Heusler Ag<sub>2</sub>LiSn (space group Fm-3m) / r2SCAN+rVV10 / formation energy: -0.21 eV/atom